Computed values

niobium diselenide (0001) on titanium diselenide (0001)
functional: r2SCAN+rVV10
work per unit area to separate the interface into two free surfaces: 0.375 J m⁻²
d_min (film–substrate): 3.55 Å
contact potential: 0.342 eV